Crystal  Space group  Case  Method  Result
MgO  Fm-3m  -  PBEsol  distance between Mg and its 6 nearest O neighbours 2.10 Å; radial force constant kr between Mg and each of its 6 nearest O neighbours 1.3 eV/Å²
indium gallium zinc oxide  #160  In-site Mg, ordered model, q = -1  HSE06  distance between Mg and its 3 nearest O neighbours 2.16 Å; radial force constant kr between Mg and each of its 3 nearest O neighbours 0.6 eV/Å²; d(Mg–O) for the 4th–6th nearest O atoms 2.17 Å; bond-stretching force constant k between Mg and its 4th through 6th closest O atoms 0.5 eV/Å²
bixbyite indium oxide  #206  In-site Mg, +1 charge state, on the C2 indium site  PBEsol  distance between Mg and its 2 nearest O neighbours 2.06 Å; radial force constant kr between Mg and each of its 2 nearest O neighbours 3.1 eV/Å²; Mg–O distance (3rd to 4th nearest O atoms) 2.09 Å; Mg–O bond-stretching force constant k (3rd–4th closest O atoms) 2.8 eV/Å²; d(Mg–O) for the 5th–6th nearest O atoms 2.12 Å; bond-stretching force constant k between Mg and its 5th through 6th closest O atoms 1.4 eV/Å²